Simulation summary

With r2SCAN ΔSCF, we obtain for the C(N)-Si(Al) complex in w-aluminum nitride (charge 0, atom: Si with 1 C at 1.78 Å and 3 N at 1.81 Å, part of the defect) (remark: such values missed their lab check; the frozen core may make Si's shifts 10 to 20% too large) a core-level Si 2p binding-energy shift (relative to Si on Al's site at charge +1) of -1.38 eV, an initial-state part of the Si 2p shift (relative to Si on Al's site at charge +1) of -1.26 eV and a final-state (screening) part of the Si 2p shift (relative to Si on Al's site at charge +1) of -0.12 eV. With r2SCAN, we obtain for an In atom (bonded to 4 O; to 5 O without the defect; 3.79 Å from the defect) at an O vacancy holding one H (charge +1; as H on metal; the missing O was bonded to 1 In, 1 Ga and 1 Zn; nearest metals Ga at 1.6 Å, Zn at 2.1 Å, In at 2.5 Å, Zn at 3.0 Å and In at 3.6 Å) in low-density amorphous structure of InGaZnO₄ at 5.24 grams per cubic centimetre (remark: such values missed their lab check, which had only other elements; a learned potential made the glass) a quadrupole coupling C_Q of ¹¹⁵In of 216 MHz and a field-gradient asymmetry η of 0.62.